Calculated properties

HISS + transition-state theory with r2SCAN prefactors predicts that interstitial H in amorphous InGaZnO4 (cooled at 270 K/ps) (168-atom sample no. 4) (remark: a learned potential made the glass; the activation energy is too high, to judge by measurements) has an activation energy for defect diffusion (charge +1, 100–400 °C) of 1.49 eV and a log10 of the frequency factor D0 for diffusion in cm²/s, charge +1, 100–400 °C of -1.8.